According to PET-OMat-S (machine-learned potential), La3RuSn (Pm-3m) (remark: without LO-TO splitting) has a top optical phonon of 121 cm-1. At the PET-MAD-S 1.6 (machine-learned potential) level, Y₂TaNbSi₂ (P4̄m2) (remark: without LO-TO splitting) shows a top optical phonon of 291 cm-1. According to HSE06, La₂Pd₄Sn₃Si (P4̄m2) (remark: without LO-TO splitting) has a top optical phonon of 240 cm-1. At the PBEsol level, Mg₂Pb₂S₃Se (Cmm2) (remark: without LO-TO splitting) shows a top optical phonon of 317 cm-1.